Calculated properties

With harmonic transition-state theory on rev-vdW-DF2, we obtain for the reaction MoO2Br2* → MoOBr2* + O* on Mo(110) precovered with 6.2 O per nm² (1.12 nm² cell) (remark: this method missed its lab check on clean surfaces' barriers; the layer rearranges into a higher form than its reference, and a lower one may exist; may be too fast, as any rise to the separated fragments isn't counted) a log10(sr) at 300 °C, with sr the reactive sticking coefficient without blocking by the layer of 0.0.
Calculations on the reaction Ir(EtCp)(cod)* → Ir(cyclo[C(CHCH3)CHCHCHCH])(cod)* + H* on Ir(111) precovered with 5.0 O per nm² (1.61 nm² cell, cod: 1,5-cyclooctadiene) with harmonic transition-state theory on RPBE//rev-vdW-DF2 (remark: any barrier to entering the layer is left out; may be too fast, as any rise to the separated fragments isn't counted) yield a log10(sr) at 300 °C, with sr the reactive sticking coefficient without blocking by the layer of -17.9.
With harmonic transition-state theory on r2SCAN+rVV10//rev-vdW-DF2, we obtain for the reaction Al(C2H5)3* → Al(C2H5)2* + C2H5* on Al/Ni-terminated NiAl(110) precovered with 6.4 Cl per nm² (0.94 nm² cell) (remark: the same calculation in rev-vdW-DF2 missed its lab check on clean surfaces' barriers; the layer rearranges into a higher form than its reference, and a lower one may exist; the search may have missed a lower arrangement of the layer; may be too fast, as any rise to the separated fragments isn't counted) a log10(sr) at 300 °C, with sr the reactive sticking coefficient without blocking by the layer of -0.7.
With harmonic transition-state theory on optB88-vdW//rev-vdW-DF2, we obtain for the reaction Ru(C6H6)(chd)* → Ru(cyclo[CCHCHCHCHCH])(chd)* + H* on Ru(0001) precovered with 7.5 H per nm² (1.59 nm² cell, chd: 1,3-cyclohexadiene) (remark: the same calculation in rev-vdW-DF2 missed its lab check on clean surfaces' barriers; any barrier to entering the layer is left out; may be too fast, as any rise to the separated fragments isn't counted) a log10(sr) at 300 °C, with sr the reactive sticking coefficient without blocking by the layer of 0.0.
With harmonic transition-state theory on optB88-vdW//rev-vdW-DF2, we obtain for the reaction Rh(cod)(Cp)* → Rh(cod)* + (Cp)* on Rh(111) precovered with 3.8 NH per nm² (1.57 nm² cell, cod: 1,5-cyclooctadiene) (remark: the same calculation in rev-vdW-DF2 missed its lab check on clean surfaces' barriers; any barrier to entering the layer is left out; only an estimate, as no saddle converged; may be too fast, as any rise to the separated fragments isn't counted) a log10(sr) at 300 °C, with sr the reactive sticking coefficient without blocking by the layer of -3.3.
With harmonic transition-state theory on optB88-vdW//rev-vdW-DF2, we obtain for the reaction AlH3(N(CH3)3)* → AlH2(N(CH3)3)* + H* on Al-terminated θ-CuAl2(001) precovered with 2.2 acac per nm² (1.83 nm² cell, acac: acetylacetonate) (remark: the same calculation in rev-vdW-DF2 missed its lab check on clean surfaces' barriers; the layer has a lower arrangement that the search missed; the barrier may be too high, as the path starts above the reactants' lowest state; the layer rearranges into a higher form than its reference, and a lower one may exist; may be too fast, as any rise to the separated fragments isn't counted) a log10(sr) at 300 °C, with sr the reactive sticking coefficient without blocking by the layer of -4.1.
With harmonic transition-state theory on optB88-vdW//rev-vdW-DF2, we obtain for MoO₂Cl₂* → MoO₂Cl* + Cl* on Si-terminated tetragonal MoSi₂(112) with 16.9 preadsorbed Si atoms/nm² (1.24 nm² cell) (remark: the same calculation in rev-vdW-DF2 missed its lab check on clean surfaces' barriers; the layer has a lower arrangement that the search missed; the surface itself rearranges; counts from the reactant's rearranged layer; may be too fast, as any rise to the separated fragments isn't counted) a reactive sticking coefficient at 300 °C (log10) of 0.0.
With harmonic transition-state theory on r2SCAN+rVV10//rev-vdW-DF2, we obtain for the reaction CO2* → CO* + O* on Si-terminated NbSi2(10-12) (remark: the same calculation in rev-vdW-DF2 missed its lab check on barriers) a reactive sticking coefficient at 300 °C (log10) of 0.0.